Simulation summary

compound & space group & system & functional & calculated band gap [eV] & observed \\
\hline
NbRh & P2/m & - & optB86b-vdW & 0.00 & NbRh (phase not stated): band gap 0 eV (a metal, no gap) \\
trigonal Ag$_{2}$KRbTe$_{2}$ & P$\bar{3}$m1 & - & hybrid DFT (HSE06) & 1.30 & - \\
trigonal NbNi$_{2}$TiZn$_{2}$ & P$\bar{3}$m1 & -2% strain applied along the [1$\bar{1}$00] axis & r2SCAN+rVV10 & 0.00 & - \\
orthorhombic ordered Ba$_{2}$Zn$_{0.5}$Cd$_{0.5}$ & Cmmm & (001) in-plane biaxial strain of -4.5% & rev-vdW-DF2 & 0.00 & - \\
BAsO4 & F-43m & - & HISS+SOC & 7.37 & - \\
tetragonal I$_{6}$PoRb$_{2}$ & I4/m & - & hybrid DFT (HSE06) & 2.44 & - \\
tetragonal Ga$_{2}$GeTe & I$\bar{4}$2d & (001) in-plane biaxial strain of +3% & hybrid DFT (HSE06) & 0.62 & - \\
tetragonal HfSn$_{2}$ & I4/mcm & - & optB88-vdW & 0.00 & - \\